Computed values

## H loss from cyclo[C(CC)CHCH(O)CHCHCH]* to the surface, giving cyclo[C(CC)CCH(O)CHCHCH]* + H*, on Mo(111)
optB88-vdW//rev-vdW-DF2 results
remark: the same calculation in rev-vdW-DF2 missed its lab check
energy barrier for the surface reaction from the adsorbed initial state: 0.71 eV

## loss of one H atom from adsorbed CH3CCHC to the Ru(10-11) surface, leaving CH2CCHC* and H*
RPBE//rev-vdW-DF2 results
energy barrier for the surface reaction from the adsorbed initial state: 0.51 eV